First-principles data

Q: What does r²SCAN give for the 12 O atoms (those within 4 Å of the defect) at an O vacancy (charge +2; the missing O was bonded to 2 In, 1 Ga and 1 Zn; nearest metals Zn at 1.9 Å, Ga at 2.0 Å, In at 2.3 Å, In at 3.1 Å and In at 3.6 Å) in low-density amorphous InGaZnO4 (5.24 g/cm³) (remark: not checked against measurements; a learned potential made the glass; includes a lasting rearrangement of the glass; without the cell's charged background, about 0.2 eV higher per unit of positive charge)?
A: The mean initial-state O 1s binding-energy shift (relative to the same atoms without the defect) is 0.09 eV.

Q: What does transition-state theory on rev-vdW-DF2//r2SCAN+rVV10 give for the reaction O-H* + Ru(tmm)(CO)3 → O-Ru(CO)3(tmm·H)* (Ru(tmm)(CO)3 = tricarbonyl(trimethylenemethane)ruthenium) at a full inhibitor layer of 2,2,6,6-tetramethyl-3,5-heptanedione (enol) (bound by Hthd + OH* → C11H19O2* + H2O; 1.4 per nm²) on amorphous SiO2 with 4.1 OH/nm² (10 Pa gas pressure, 1.45 nm² cell) (remark: not checked against measurements; an unconfirmed saddle; one patch of a glass that a learned potential made; the reference layer relaxed to a lower form; the slab has a lower form; with estimated vibrations)?
A: The Arrhenius activation energy of the reaction from the adsorbed state (250 °C) is 1.98 eV, the log10 of the rate constant of the reaction from the adsorbed state in s⁻¹ (250 °C) is -7.1, the log10 of the reverse rate constant in s⁻¹ (250 °C) is 5.8 and the log10 of the forward rate per site in s⁻¹, ignoring the reverse reaction (250 °C) is -16.8.